Calculated properties

We ran HSE06 (relaxed in HSE06) on N on O's site in amorphous InGaZnO4 (cooled at 270 K/ps) (at an O site originally bonded to Ga at 1.84 Å, Zn at 1.98 Å, Zn at 2.15 Å, In at 2.20 Å) (remark: a learned potential made the glass; not checked against measurements, and a related check on crystals missed; one site in one model) and found that its O vacancy filling energy relative to ½N2 (q = 0 empty, q = -1 filled, E_F at the CBM, negative if exothermic) is -0.20 eV and its O vacancy filling energy relative to ½N2 (q = +2 empty, q = -1 filled, E_F at the CBM, negative if exothermic) is -1.03 eV. We ran r2SCAN on substitutional N at the O site in a-InGaZnO with In:Ga:Zn = 3:1:1 (at an O site originally bonded to Ga at 1.85 Å, Ga at 1.95 Å, In at 2.16 Å) (remark: a learned potential made the glass; not checked against measurements, and a related check on crystals missed; one site in one model; in a larger cell the conduction band may take its electrons) and found that its O vacancy filling energy relative to ½N2 (q = 0 empty, q = -1 filled, E_F at the CBM, negative if exothermic) is 0.92 eV and its O vacancy filling energy relative to ½N2 (q = +2 empty, q = -1 filled, E_F at the CBM, negative if exothermic) is 3.55 eV. When F on O's site in amorphous In-Zn oxide (In:Zn = 1:3) (at an O site originally bonded to Zn at 2.02 Å, In at 2.11 Å, In at 2.11 Å, In at 2.45 Å) is calculated with HSE06 (relaxed in HSE06) (remark: a learned potential made the glass; not checked against measurements; one site in one model), the O vacancy filling energy relative to ½F2 (q = 0 empty, q = +1 filled, E_F at the CBM, negative if exothermic) is -4.59 eV and the O vacancy filling energy relative to ½F2 (q = +2 empty, q = +1 filled, E_F at the CBM, negative if exothermic) is -3.73 eV. We ran HISS on F_O in amorphous Ga-Zn oxide (Ga:Zn = 1:5) (at an O site originally bonded to Ga at 1.80 Å, Zn at 1.89 Å, Zn at 1.98 Å) (remark: a learned potential made the glass; not checked against measurements; one site in one model) and found that its O vacancy filling energy relative to ½F2 (q = 0 empty, q = +1 filled, E_F at the CBM, negative if exothermic) is -4.27 eV and its O vacancy filling energy relative to ½F2 (q = +2 empty, q = +1 filled, E_F at the CBM, negative if exothermic) is -5.75 eV. We ran r2SCAN on a substitutional fluorine impurity (F_O) in amorphous In2O3 (at an O site originally bonded to In at 2.09 Å, In at 2.14 Å, In at 2.21 Å, In at 2.27 Å) (remark: a learned potential made the glass; not checked against measurements; one site in one model) and found that its O vacancy filling energy relative to ½F2 (q = 0 empty, q = +1 filled, E_F at the CBM, negative if exothermic) is -5.17 eV and its O vacancy filling energy relative to ½F2 (q = +2 empty, q = +1 filled, E_F at the CBM, negative if exothermic) is -4.31 eV. When Cl_O in amorphous In-Ga oxide (In:Ga = 1:2) (at an O site originally bonded to Ga at 1.83 Å, In at 2.06 Å, In at 2.15 Å) is calculated with r2SCAN (remark: a learned potential made the glass; not checked against measurements; one site in one model), the O vacancy filling energy relative to ½Cl2 (q = 0 empty, q = +1 filled, E_F at the CBM, negative if exothermic) is -1.38 eV and the O vacancy filling energy relative to ½Cl2 (q = +2 empty, q = +1 filled, E_F at the CBM, negative if exothermic) is -1.27 eV. When substitutional F at the O site in a-InGaZnO with In:Ga:Zn = 1:3:6 (at an O site originally bonded to Zn at 1.97 Å, Zn at 1.97 Å, Zn at 1.98 Å, Zn at 2.07 Å) is calculated with HSE06 (remark: a learned potential made the glass; not checked against measurements; one site in one model), the O vacancy filling energy relative to ½F2 (q = 0 empty, q = +1 filled, E_F at the CBM, negative if exothermic) is -4.26 eV and the O vacancy filling energy relative to ½F2 (q = +2 empty, q = +1 filled, E_F at the CBM, negative if exothermic) is -4.85 eV. We ran DD-PBE0 on N_O in amorphous In-Ga oxide (In:Ga = 3:1) (at an O site originally bonded to Ga at 1.89 Å, Ga at 1.98 Å, In at 2.15 Å, In at 2.45 Å) (remark: a learned potential made the glass; not checked against measurements, and a related check on crystals missed; one site in one model) and found that its O vacancy filling energy relative to ½N2 (q = 0 empty, q = -1 filled, E_F at the CBM, negative if exothermic) is -0.25 eV and its O vacancy filling energy relative to ½N2 (q = +2 empty, q = -1 filled, E_F at the CBM, negative if exothermic) is 0.76 eV. We ran DD-PBE0 on F on O's site in amorphous Ga-Zn oxide (Ga:Zn = 2:1) (at an O site originally bonded to Ga at 1.89 Å, Ga at 1.93 Å, Ga at 1.96 Å) (remark: a learned potential made the glass; not checked against measurements; one site in one model) and found that its O vacancy filling energy relative to ½F2 (q = 0 empty, q = +1 filled, E_F at the CBM, negative if exothermic) is -4.30 eV and its O vacancy filling energy relative to ½F2 (q = +2 empty, q = +1 filled, E_F at the CBM, negative if exothermic) is -5.02 eV. When substitutional N at the O site in a-InGaZnO with In:Ga:Zn = 2:1:2 (at an O site originally bonded to Ga at 1.90 Å, Zn at 2.05 Å, Zn at 2.05 Å, Zn at 2.05 Å) is calculated with HSE06 (relaxed in HSE06) (remark: a learned potential made the glass; not checked against measurements, and a related check on crystals missed; one site in one model), the O vacancy filling energy relative to ½N2 (q = 0 empty, q = -1 filled, E_F at the CBM, negative if exothermic) is -0.12 eV. When F on O's site in amorphous In-Zn oxide (In:Zn = 1:2) (at an O site originally bonded to Zn at 1.86 Å, Zn at 1.90 Å, Zn at 1.90 Å) is calculated with HISS (remark: a learned potential made the glass; not checked against measurements; one site in one model), the O vacancy filling energy relative to ½F2 (q = 0 empty, q = +1 filled, E_F at the CBM, negative if exothermic) is -4.35 eV and the O vacancy filling energy relative to ½F2 (q = +2 empty, q = +1 filled, E_F at the CBM, negative if exothermic) is -5.41 eV. When substitutional N at the O site in a-InGaZnO with In:Ga:Zn = 1:4:1 (at an O site originally bonded to Ga at 1.81 Å, Ga at 1.91 Å, In at 2.12 Å) is calculated with r2SCAN (remark: a learned potential made the glass; not checked against measurements, and a related check on crystals missed; one site in one model), the O vacancy filling energy relative to ½N2 (q = 0 empty, q = -1 filled, E_F at the CBM, negative if exothermic) is -0.39 eV and the O vacancy filling energy relative to ½N2 (q = +2 empty, q = -1 filled, E_F at the CBM, negative if exothermic) is 0.70 eV. When substitutional Cl at the O site in a-InGaZnO with In:Ga:Zn = 1:3:2 (at an O site originally bonded to Ga at 1.84 Å, Zn at 1.98 Å, Ga at 2.01 Å, Zn at 2.16 Å) is calculated with HSE06 (remark: a learned potential made the glass; not checked against measurements; one site in one model; a lower form of another sort isn't counted), the O vacancy filling energy relative to ½Cl2 (q = 0 empty, q = +1 filled, E_F at the CBM, negative if exothermic) is -0.59 eV and the O vacancy filling energy relative to ½Cl2 (q = +2 empty, q = +1 filled, E_F at the CBM, negative if exothermic) is -0.70 eV. When substitutional F at the O site in a-InGaZnO with In:Ga:Zn = 3:2:1 (at an O site originally bonded to Ga at 1.91 Å, In at 2.17 Å, In at 2.21 Å, Zn at 2.24 Å) is calculated with HSE06 (remark: a learned potential made the glass; not checked against measurements; one site in one model), the O vacancy filling energy relative to ½F2 (q = 0 empty, q = +1 filled, E_F at the CBM, negative if exothermic) is -4.89 eV and the O vacancy filling energy relative to ½F2 (q = +2 empty, q = +1 filled, E_F at the CBM, negative if exothermic) is -4.05 eV. When Cl on O's site in amorphous In-Ga-Zn oxide (In:Ga:Zn = 1:1:4) (at an O site originally bonded to Ga at 1.82 Å, Zn at 1.90 Å, Zn at 1.94 Å) is calculated with DD-PBE0 (remark: a learned potential made the glass; not checked against measurements; one site in one model), the O vacancy filling energy relative to ½Cl2 (q = 0 empty, q = +1 filled, E_F at the CBM, negative if exothermic) is -1.65 eV and the O vacancy filling energy relative to ½Cl2 (q = +2 empty, q = +1 filled, E_F at the CBM, negative if exothermic) is -3.02 eV. When N_O in amorphous In-Zn oxide (In:Zn = 5:1) (at an O site originally bonded to Zn at 1.90 Å, In at 2.09 Å, In at 2.22 Å) is calculated with DD-PBE0 (remark: a learned potential made the glass; not checked against measurements, and a related check on crystals missed; one site in one model), the O vacancy filling energy relative to ½N2 (q = 0 empty, q = -1 filled, E_F at the CBM, negative if exothermic) is 0.16 eV and the O vacancy filling energy relative to ½N2 (q = +2 empty, q = -1 filled, E_F at the CBM, negative if exothermic) is 2.60 eV. When substitutional Cl at the O site in a-InGaZnO with In:Ga:Zn = 2:1:1 (at an O site originally bonded to Ga at 1.84 Å, Zn at 1.86 Å, In at 2.14 Å) is calculated with HSE06 (relaxed in HSE06) (remark: a learned potential made the glass; not checked against measurements; one site in one model; includes a lasting rearrangement of the glass), the O vacancy filling energy relative to ½Cl2 (q = 0 empty, q = +1 filled, E_F at the CBM, negative if exothermic) is -2.26 eV and the O vacancy filling energy relative to ½Cl2 (q = +2 empty, q = +1 filled, E_F at the CBM, negative if exothermic) is -1.88 eV. We ran r2SCAN on substitutional N at the O site in a-InGaZnO with In:Ga:Zn = 4:2:3 (at an O site originally bonded to Ga at 1.80 Å, Zn at 1.89 Å, In at 2.14 Å) (remark: a learned potential made the glass; not checked against measurements, and a related check on crystals missed; one site in one model) and found that its O vacancy filling energy relative to ½N2 (q = 0 empty, q = -1 filled, E_F at the CBM, negative if exothermic) is 0.37 eV and its O vacancy filling energy relative to ½N2 (q = +2 empty, q = -1 filled, E_F at the CBM, negative if exothermic) is 0.86 eV. We ran r2SCAN on F_O in amorphous In-Ga oxide (In:Ga = 2:1) (at an O site originally bonded to Ga at 1.87 Å, Ga at 1.89 Å, In at 2.41 Å, In at 2.47 Å) (remark: a learned potential made the glass; not checked against measurements; one site in one model) and found that its O vacancy filling energy relative to ½F2 (q = 0 empty, q = +1 filled, E_F at the CBM, negative if exothermic) is -4.59 eV and its O vacancy filling energy relative to ½F2 (q = +2 empty, q = +1 filled, E_F at the CBM, negative if exothermic) is -3.69 eV. When substitutional N at the O site in a-InGaZnO with In:Ga:Zn = 5:1:3 (at an O site originally bonded to Ga at 1.92 Å, Zn at 2.14 Å, In at 2.26 Å, In at 2.28 Å) is calculated with DD-PBE0 (remark: a learned potential made the glass; not checked against measurements, and a related check on crystals missed; one site in one model), the O vacancy filling energy relative to ½N2 (q = 0 empty, q = -1 filled, E_F at the CBM, negative if exothermic) is -0.87 eV and the O vacancy filling energy relative to ½N2 (q = +2 empty, q = -1 filled, E_F at the CBM, negative if exothermic) is -0.96 eV. We ran HSE06 (relaxed in HSE06) on F on O's site in amorphous In-Ga-Zn oxide (In:Ga:Zn = 10:1:1) (at an O site originally bonded to In at 2.07 Å, In at 2.10 Å, In at 2.16 Å) (remark: a learned potential made the glass; not checked against measurements; one site in one model) and found that its O vacancy filling energy relative to ½F2 (q = 0 empty, q = +1 filled, E_F at the CBM, negative if exothermic) is -4.83 eV. We ran DD-PBE0 on substitutional N at the O site in a-InGaZnO with In:Ga:Zn = 1:1:2 (at an O site originally bonded to Ga at 1.80 Å, Ga at 1.88 Å, Zn at 1.96 Å) (remark: a learned potential made the glass; not checked against measurements, and a related check on crystals missed; one site in one model) and found that its O vacancy filling energy relative to ½N2 (q = 0 empty, q = -1 filled, E_F at the CBM, negative if exothermic) is -0.88 eV and its O vacancy filling energy relative to ½N2 (q = +2 empty, q = -1 filled, E_F at the CBM, negative if exothermic) is -1.80 eV. We ran DD-PBE0 on F on O's site in amorphous In-Zn oxide (In:Zn = 2:1) (at an O site originally bonded to In at 2.09 Å, In at 2.09 Å, In at 2.12 Å) (remark: a learned potential made the glass; not checked against measurements; one site in one model) and found that its O vacancy filling energy relative to ½F2 (q = 0 empty, q = +1 filled, E_F at the CBM, negative if exothermic) is -4.17 eV and its O vacancy filling energy relative to ½F2 (q = +2 empty, q = +1 filled, E_F at the CBM, negative if exothermic) is -3.60 eV. We ran HISS on N on O's site in amorphous In-Ga-Zn oxide (In:Ga:Zn = 4:1:1) (at an O site originally bonded to In at 2.12 Å, In at 2.15 Å, In at 2.17 Å, In at 2.20 Å) (remark: a learned potential made the glass; not checked against measurements, and a related check on crystals missed; one site in one model) and found that its O vacancy filling energy relative to ½N2 (q = 0 empty, q = -1 filled, E_F at the CBM, negative if exothermic) is -0.47 eV and its O vacancy filling energy relative to ½N2 (q = +2 empty, q = -1 filled, E_F at the CBM, negative if exothermic) is 0.55 eV. We ran HSE06 (relaxed in HSE06) on N_O in amorphous Ga-Zn oxide (Ga:Zn = 1:2) (at an O site originally bonded to Zn at 1.96 Å, Zn at 1.97 Å, Zn at 1.99 Å, Zn at 2.00 Å) (remark: a learned potential made the glass; not checked against measurements, and a related check on crystals missed; one site in one model) and found that its O vacancy filling energy relative to ½N2 (q = 0 empty, q = -1 filled, E_F at the CBM, negative if exothermic) is 0.08 eV and its O vacancy filling energy relative to ½N2 (q = +2 empty, q = -1 filled, E_F at the CBM, negative if exothermic) is -0.85 eV. We ran r2SCAN on F_O in amorphous In-Zn oxide (In:Zn = 1:5) (at an O site originally bonded to Zn at 1.98 Å, Zn at 2.01 Å, In at 2.16 Å, In at 2.23 Å) (remark: a learned potential made the glass; not checked against measurements; one site in one model) and found that its O vacancy filling energy relative to ½F2 (q = 0 empty, q = +1 filled, E_F at the CBM, negative if exothermic) is -5.11 eV and its O vacancy filling energy relative to ½F2 (q = +2 empty, q = +1 filled, E_F at the CBM, negative if exothermic) is -4.70 eV. We ran HSE06 on substitutional N at the O site in a-InGaZnO with In:Ga:Zn = 1:2:1 (at an O site originally bonded to Ga at 1.82 Å, Ga at 1.85 Å, Ga at 2.09 Å) (remark: a learned potential made the glass; not checked against measurements, and a related check on crystals missed; one site in one model) and found that its O vacancy filling energy relative to ½N2 (q = 0 empty, q = -1 filled, E_F at the CBM, negative if exothermic) is 0.17 eV and its O vacancy filling energy relative to ½N2 (q = +2 empty, q = -1 filled, E_F at the CBM, negative if exothermic) is -0.99 eV. When a substitutional nitrogen impurity (N_O) in amorphous Ga2O3 (at an O site originally bonded to Ga at 1.81 Å, Ga at 1.89 Å, Ga at 1.90 Å) is calculated with HSE06 (relaxed in HSE06) (remark: a learned potential made the glass; not checked against measurements, and a related check on crystals missed; one site in one model), the O vacancy filling energy relative to ½N2 (q = 0 empty, q = -1 filled, E_F at the CBM, negative if exothermic) is -0.29 eV and the O vacancy filling energy relative to ½N2 (q = +2 empty, q = -1 filled, E_F at the CBM, negative if exothermic) is -3.38 eV. We ran HSE06 (relaxed in HSE06) on Cl on O's site in amorphous In-Ga-Zn oxide (In:Ga:Zn = 2:3:1) (mean over sites) (remark: a learned potential made the glass; not checked against measurements; the sites that gave a value needn't be typical) and found that its O vacancy filling energy relative to ½Cl2 (q = 0 empty, q = +1 filled, E_F at the CBM, negative if exothermic) is -1.23 eV and its O vacancy filling energy relative to ½Cl2 (q = +2 empty, q = +1 filled, E_F at the CBM, negative if exothermic) is -1.83 eV. We ran HISS on N_O in amorphous In-Ga oxide (In:Ga = 1:5) (at an O site originally bonded to Ga at 1.89 Å, Ga at 1.93 Å, Ga at 2.06 Å, Ga at 2.28 Å) (remark: a learned potential made the glass; not checked against measurements, and a related check on crystals missed; one site in one model) and found that its O vacancy filling energy relative to ½N2 (q = 0 empty, q = -1 filled, E_F at the CBM, negative if exothermic) is -0.64 eV and its O vacancy filling energy relative to ½N2 (q = +2 empty, q = -1 filled, E_F at the CBM, negative if exothermic) is -0.85 eV. We ran HSE06 on substitutional F at the O site in a-InGaZnO with In:Ga:Zn = 2:1:3 (at an O site originally bonded to Ga at 1.78 Å, Zn at 1.88 Å, Zn at 1.97 Å) (remark: a learned potential made the glass; not checked against measurements; one site in one model) and found that its O vacancy filling energy relative to ½F2 (q = 0 empty, q = +1 filled, E_F at the CBM, negative if exothermic) is -4.22 eV and its O vacancy filling energy relative to ½F2 (q = +2 empty, q = +1 filled, E_F at the CBM, negative if exothermic) is -4.52 eV. When substitutional F at the O site in a-InGaZnO with In:Ga:Zn = 3:1:2 (at an O site originally bonded to Ga at 1.85 Å, Zn at 2.02 Å, Zn at 2.05 Å, In at 2.11 Å) is calculated with r2SCAN (remark: a learned potential made the glass; not checked against measurements; one site in one model), the O vacancy filling energy relative to ½F2 (q = 0 empty, q = +1 filled, E_F at the CBM, negative if exothermic) is -4.36 eV and the O vacancy filling energy relative to ½F2 (q = +2 empty, q = +1 filled, E_F at the CBM, negative if exothermic) is -3.57 eV.